{"compound": "pristine W(110)", "system": "reaction [C7H5O2]* + MoCl5 → Cl* + [C7H5O2]MoCl4* at a full inhibitor layer of benzoic acid (bound by PhCOOH → C7H5O2* + ½ H2; 2.0 per nm²), A = 1.48 nm² per cell", "method": "optB88-vdW//r2SCAN+rVV10", "remark": "not checked against measurements; from a constrained structure, not a true saddle", "transition-state energy referenced to the reactants at infinite separation [eV]": -1.11, "activation barrier from the adsorbed state [eV]": 0.52}
{"compound": "OH-terminated monoclinic HfO2(-111) (2.3 terminal and 2.3 bridging OH nm⁻²)", "system": "reaction O-H* + MoO2Cl2 → O-MoO2Cl* + HCl at a full inhibitor layer of butanethiol (bound by BuSH + OH* → C4H9S* + H2O; 3.8 per nm²), A = 1.31 nm² per cell", "method": "r2SCAN+rVV10", "remark": "not checked against measurements; from a constrained structure, not a true saddle; the inhibitors move aside, over an unknown barrier; the products lie above the transition state", "transition-state energy referenced to the reactants at infinite separation [eV]": 0.13, "inhibitor-induced shift in transition-state energy (inhibited minus uninhibited surface, each at its best site) [eV]": 2.13}
{"compound": "bare TiN(100)", "system": "reaction [C6H6N]* + Ru(acac)2(CO)2 → [C6H6N]Ru(acac)2(CO)* + CO (Ru(acac)2(CO)2 = bis(acetylacetonato)dicarbonylruthenium) at a full inhibitor layer of aniline (bound by aniline → C6H6N* + ½ H2; 4.5 per nm²), less one molecule per cell,, 1.78 nm² cell", "method": "optB88-vdW//r2SCAN+rVV10", "remark": "not checked against measurements", "transition-state energy referenced to the reactants at infinite separation [eV]": 1.67, "activation barrier from the adsorbed state [eV]": 2.72, "energy of the adsorbed products relative to the separated reactants [eV]": 1.08, "reaction energy to the fully separated products, referenced to the separated reactants [eV]": 1.20}
{"compound": "bare Cu(111)", "system": "reaction [C6H6N]* + Ru(dmpd)2 → dmpd* + [C6H6N]Ru(dmpd) (Ru(dmpd)2 = bis(2,4-dimethylpentadienyl)ruthenium) at a full inhibitor layer of aniline (bound by aniline → C6H6N* + ½ H2; 5.4 per nm²), 1.48 nm² cell", "method": "optB88-vdW//r2SCAN+rVV10", "remark": "not checked against measurements; a surface atom is drawn up, over an unknown barrier; an inhibitor lifts off the surface, over an unknown barrier; from a constrained structure, not a true saddle", "transition-state energy referenced to the reactants at infinite separation [eV]": 2.36, "activation barrier from the adsorbed state [eV]": 3.03}
{"compound": "ruthenium (0001) surface with an ordered (2×2) oxygen adlayer in hcp hollows at 1/4 monolayer coverage", "system": "reaction [C6H6N]H* + Ru(EtCp)2 → [C6H6N]Ru(EtCp)* + EtCpH (Ru(EtCp)2 = bis(ethylcyclopentadienyl)ruthenium) at a full inhibitor layer of aniline (bound by aniline → C6H6N* + ½ H2; 4.0 per nm²), A = 1.76 nm² per cell", "method": "rev-vdW-DF2//r2SCAN+rVV10", "remark": "not checked against measurements; from a constrained structure, not a true saddle", "transition-state energy referenced to the reactants at infinite separation [eV]": 4.81, "activation barrier from the adsorbed state [eV]": 5.41}
{"compound": "methylated amorphous SiO2 (a model of SiOCH), with 2.8 Si-CH3 and 1.4 OH per nm²", "system": "reaction O-H* + Ru(tmm)(CO)3 → O-Ru(CO)3(tmm·H)* (Ru(tmm)(CO)3 = tricarbonyl(trimethylenemethane)ruthenium) at a full inhibitor layer of 1,3-diisopropylimidazol-2-ylidene (bound by IiPr + H* → C9H17N2*; 0.7 per nm²), 1.45 nm² cell", "method": "ωB97M-V//r2SCAN+rVV10", "remark": "not checked against measurements; one patch of a glass that a learned potential made; the slab may have a lower form", "transition-state energy referenced to the reactants at infinite separation [eV]": 2.25, "activation barrier from the adsorbed state [eV]": 2.85, "inhibitor-induced shift in transition-state energy (inhibited minus uninhibited surface, each at its best site) [eV]": 1.62, "energy of the adsorbed products relative to the separated reactants [eV]": 0.92}